reaction Ru(Me-amd)2(CO)* → Ru(Me-amd)(CO)* + Me-amd* on Al/Ru-terminated RuAl(110), Me-amd: N,N'-dimethylacetamidinate / harmonic transition-state theory on rev-vdW-DF2 (remark: this method missed its lab check on barriers) / log10 of the forward rate constant in s⁻¹ at 200 °C: 8.0 / log10 of the forward rate constant in s⁻¹ at 300 °C: 9.1 / log10 of the forward rate constant in s⁻¹ at 400 °C: 9.9 / log10 of the reverse reaction rate per site in s⁻¹ at unit coverages and 300 °C: 5.6
bare TiN(100), one impact of a neutral 25 eV Ar atom, incident along the normal, on a line that passes 0.63 Å from N at the top and 1.49 Å from Ti 0.2 Å below the top, slab at 0 K / r²SCAN molecular dynamics (remark: one trajectory, not a mean) / residual kinetic energy of the retained atoms when the run ends at 424 fs: 5.09 eV / final potential energy gain after 424 fs: 5.28 eV / dissipated energy E_diss from damping that mimics the surrounding solid (end of run, 424 fs): 10.22 eV
gas-phase abstraction Rh(EtCp)(CO)2 + Cl → Rh(cyclo[C(CH2CH2)CHCHCHCH])(CO)2 + HCl / ωB97X-D3(BJ) / activation entropy at 298 K and 1 bar relative to the separated reactants on the doublet surface: -122.3 J/(mol K) / zero-point energy of the doublet transition state relative to the separated reactants: -19.6 kJ mol⁻¹
H–Si(100)(2×1) with one Si–H bond per dimer atom, band of the umbrella of CH3 bonded to C (4 modes per cell) at the reacting site after the step Si-H* + Ir(acac)3 → Si-Ir(acac)2* + Hacac, supercell cross-section 1.2 nm² / rev-vdW-DF2 (remark: not checked against measurements; the product may have lower forms) / absolute IR intensity A per cell (E-field perpendicular to the surface): 1.2 km/mol
Ga-Zn-O in the amorphous phase (Ga:Zn at. ratio 1:1), O atom (bonded to 2 Ga and 1 Zn; 3.29 Å from the defect) at an O vacancy holding one H (charge +1; as H on metal; the missing O was bonded to 2 Ga and 1 Zn; nearest metals Ga at 1.8 Å, Zn at 2.1 Å, Ga at 2.8 Å, Zn at 2.9 Å and Ga at 3.2 Å) / r²SCAN (remark: not checked against measurements; a learned potential made the glass; without the cell's charged background, about 0.2 eV higher per unit of positive charge; with the core hole its sign may differ) / initial-state O 1s core-level shift (CLS) from the mean O binding energy in the defect-free film: 0.26 eV / O 1s BE shift (initial state only, same atom, defective minus pristine): 0.05 eV
the aqueous cleavage of the Al-N bond of Al(OH)F(H2O)-NHAl(OH)2(H2O) (a cluster model of AlN) by acid hydrolysis with H3O⁺, 3 further explicit waters, etchant at 1 mol/L, hydrolysis / PBE0-D3(BJ)/SMD//B3LYP-D4 (remark: this method missed its lab check; includes the metal's uptake of water; the metal may hold too few waters; forms with a further bridge, which can be much lower, were left out) / Gibbs free energy of the reactant complex relative to the separated reactants at 25 °C: -31.8 kJ mol⁻¹ / Gibbs energy of the transition state relative to the separated reactants (Al-N breaking and H transfer, 25 °C): 34.1 kJ mol⁻¹ / Gibbs free energy of the product complex relative to the separated reactants at 25 °C: -86.5 kJ mol⁻¹
gaseous PbH, name: lead monohydride / G0W0@ωB97X-D3(BJ)//ωB97X-D3(BJ) (remark: not checked against measurements) / ionization energy of occupied level 1, counted from the highest, degenerate levels grouped: 6.9 eV / ionization energy of occupied level 2, counted from the highest, degenerate levels grouped: 9.4 eV / ionization energy of occupied level 3, counted from the highest, degenerate levels grouped: 9.7 eV / ionization energy of occupied level 4, counted from the highest, degenerate levels grouped: 15.5 eV / ionization energy of occupied level 5, counted from the highest, degenerate levels grouped: 16.4 eV
ordered Hf0.5Zr0.5O2 (Pc, monoclinic), H interstitial defect adjacent to substitutional W on the Hf site, spin state with total moment 1 μB for defect charge -2 and 0 μB for defect charge -3, metastable form of the defect at charge -2 / HSE / (2-/3-) defect level above the top of the valence band: 4.81 eV / (2-/3-) defect level below the bottom of the conduction band: 0.81 eV
monoclinic ZrO2 (P21/c), Ge on Zr's site next to N on O's site, charge 0, spin 1/2, on the O site with 3 Zr at a mean 2.09 Å, about C1 symmetry, nucleus: Zr with 6 O at 2.03 to 2.27 Å and 1 N at 2.28 Å, 2.28 Å from the atom with the most spin / PBEsol on HSE06 geometries (remark: this charge is never the stable one) / quadrupolar coupling constant of ⁹¹Zr: 25.7 MHz / Voronoi atomic spin population ρ: -0.002 electrons
AlH(CH3)2/Al-terminated Al3Ti(110) with an I precoverage of 6.4 nm⁻², cell cross-section 1.4 nm^2 / r²SCAN+rVV10//rev-vdW-DF2 (remark: the same calculation in rev-vdW-DF2 missed its lab check on clean surfaces; the surface itself rearranges; the layer rearranges into a lower form than its reference; an adsorbed state may be short-lived; the layer has a lower arrangement that the search missed) / adsorption energy (negative values indicate binding): -1.06 eV
O_i near the SiO2/GaN(1-100) interface, 0.5 Å into the amorphous SiO2 from interface 1, bonded to 2 Si at charge 0 / HSE (remark: one site in one model; the defect moves or rebonds away from this site) / total spin magnetic moment (q = 0): 0.00 Bohr magnetons / shortest interatomic distance from the O atom to a bonded neighbour, Si, charge state 0: 1.619 angstrom / IAO partial charge on O (charge state 0): -0.90 e
In-Ga-O in the amorphous phase (In:Ga at. ratio 2:1), O atom (bonded to 4 In; 3.80 Å from the defect) at an O vacancy (charge +2; the missing O was bonded to 2 In and 2 Ga; nearest metals Ga at 2.3 Å, Ga at 2.3 Å, In at 2.4 Å, In at 2.4 Å and In at 3.6 Å) / r²SCAN (remark: such values missed their lab check; a learned potential made the glass; the sign means little, as η is near 1) / ¹⁷O NMR quadrupolar coupling parameter C_Q: 1.89 MHz / asymmetry ηQ of the quadrupole coupling tensor: 0.95
wurtzite gallium(III) nitride (P63mc, hexagonal), substitutional Mn on the Ga site adjacent to substitutional As on the N site, charge +2, spin 1, about C3v symmetry, nucleus: Mn with 3 N at 1.80 to 1.81 Å and 1 As at 2.23 Å, part of the defect and with the most spin / PBEsol on HSE06 geometries (remark: not checked against measurements) / e²Qq/h (⁵⁵Mn): 9.56 MHz
hydroxylated monoclinic HfO2(-111), with 2.3 terminal OH and 2.3 bridging OH per nm², reaction O-H* + Cu(dmap)2 → O-Cu(dmap)* + Hdmap (first ligand exchange; dmap = 1-dimethylamino-2-propoxo), 1.31 nm² cell / r²SCAN+rVV10 / Bader partial charge of the reacting hydrogen atom at the transition state: 0.62 e / Bader partial charge of the reacting copper atom at the transition state: 1.12 e / Bader partial charge of the reacting nitrogen atom at the transition state: -1.04 e
OH/H-terminated Ge(100)-(2×1) (one of each per dimer, all OH on the same side of the dimer row), Hf atom (bonded to 4 Cl, and to 2 O of the surface) of intact adsorbed HfCl4, adsorbate coverage of 0.78 per nm² / r²SCAN on r²SCAN+rVV10 geometries (remark: at best metastable, as a reacted form is lower; less sure, as electrons probably drifted into a level that the hole pulls down) / Hf Bader charge (core-hole state, incl. hole charge): 2.47 e / increase in the adsorbate's Bader electron population with the core hole (an overestimate of the charge transfer): 0.26
amorphous InGaZnO4 with 6.9 OH/nm², band of the O-H stretch of weakly hydrogen-bonded OH bonded to Ga (one mode per cell) at the reacting site after the step O-H* + AlMe3 → O-AlMe2* + CH4, supercell cross-section 1.2 nm² / GGA-PBEsol (remark: not checked against measurements; one small patch, and a learned potential made the glass; the product may have lower forms) / absolute IR intensity A per cell (E-field perpendicular to the surface): 27 km/mol
amorphous In-Ga-Zn oxide (In:Ga:Zn = 1:2:1), O atom (neighbours Ga at 1.83 Å (which has 5 O), Ga at 1.89 Å (5 O), In at 2.24 Å (6 O)), defect-free, quenched sample 8, 1 eV broadening, energy scale calibrated to ZnO's measured peak / LAK with a full core hole on r²SCAN geometries (remark: such values missed their lab check; a learned potential made the glass) / X-ray absorption onset E_onset at the O K edge (0.25 Mb criterion): 532.28 eV / intensity-weighted mean energy of the O K-edge absorption (528–548 eV): 538.43 eV / energy position of peak 1 of 2 in the O K-edge X-ray absorption near-edge structure: 534.0 eV / absorption peak position E_peak at the O K edge (peak 2 of 2): 536.7 eV
an O vacancy near the interface of HfO2 on GaN(0001), 3.3 Å into the amorphous HfO2 from interface 1, the Ga face, (0001), of GaN against HfO2, at a site bonded to 4 Hf / HSE (remark: one site in one model; one charge is only metastable; the glass itself may hold the carrier; not converged with the cell's size; this method missed its lab check) / thermodynamic charge-state transition energy (-1/-2) measured from the valence band top of amorphous HfO2: 4.47 eV / thermodynamic transition level (-1/-2), energy below the conduction band minimum of amorphous HfO2: 1.09 eV
the gas-phase dissociative ionization e⁻ + SnMe(NMe2)3 → SnMe(NMe2)2 + NMe2⁺ (rearranged) + 2 e⁻ / B2GP-PLYP-D3(BJ)//ωB97X-D3(BJ) (remark: not checked against measurements) / thermodynamic energy threshold E_thr at 0 K: 8.28 eV
amorphous Al2O3 with 7.2 OH groups/nm², surface Al atom (bonded to 5 O, and to O of the adsorbate; 1.9 Å below the adsorbate-free surface's top heavy atom) beside intact adsorbed SiPh(OMe)3, adsorbate coverage of 0.45 per nm² / PBEsol ΔSCF on r²SCAN+rVV10 geometries (remark: its lab check passed, but had no case like this; one small patch, and a learned potential made the glass; the surface is metastable, as it has a lower form; its calibration, in a metal, may not carry over) / Al 2p3/2 core ionization energy (relative to the vacuum level of the surface with no adsorbate, calibrated using one experimental peak): 79.68 eV
gas-phase protolysis MoCp2Cl2 + HCOOH → Mo(HCOO)Cp2Cl + HCl / PW6B95-D3(BJ)//ωB97X-D3(BJ) (remark: the same calculation in ωB97M-V missed its lab check on activation energies; spin-contaminated) / enthalpy barrier at 298 K with respect to the free reactants on the singlet potential energy surface: 79.9 kJ mol⁻¹
V_O near the GeO2/Ge(110) interface, a-GeO2 side, 5.2 Å from interface 1, site with 2 Ge nearest neighbors / HSE (remark: one site in one model; one charge is only metastable; this method missed its lab check) / thermodynamic charge-state transition energy (+2/0) measured from the valence band top of amorphous GeO2: 2.30 eV / thermodynamic transition level (+2/0), energy below the conduction band minimum of amorphous GeO2: 2.88 eV / defect level (+1/0) above EV of germanium: -1.66 eV / depth of the (+1/0) transition level below the Ge conduction band edge: 2.32 eV / thermodynamic charge-state transition energy (+1/0) measured from the valence band top of amorphous GeO2: 1.63 eV / thermodynamic transition level (+1/0), energy below the conduction band minimum of amorphous GeO2: 3.56 eV
Zr substituted at the W position in non-crystalline WSi2, average over sites / PBEsol on r²SCAN geometries (remark: not checked against measurements; a learned potential made the glass; only 2 sites gave a value; sites were chosen for an easy hop of the host's atom) / attractive interaction energy with a neighbouring W vacancy (negative if repulsive): -0.08 eV
hydroxylated h-La2O3(0001) with 10.0 OH nm⁻², Ta atom (in C6H19N3OTa; bonded to 3 N and O, and to 2 O of the surface) of the adsorbed product of the step O-Ta(NMe2)4* + H2O → O-Ta(NMe2)3(OH)* + HNMe2 (earlier: Ta(NMe2)5 binds at O-H and loses NMe2 as HNMe2), adsorbate coverage of 0.83 per nm² / HSE06 ΔSCF on r²SCAN+rVV10 geometries (remark: its lab check passed, but had no case like this; one of several forms of this termination; the surface is metastable, as it has a lower form; its calibration, in a metal, may not carry over; the product may have lower forms; a little less sure, as it converged slowly; less sure for a transition metal in a compound) / Ta 4f7/2 core ionization energy (relative to the vacuum level of the surface with no adsorbate, calibrated using one experimental peak): 28.51 eV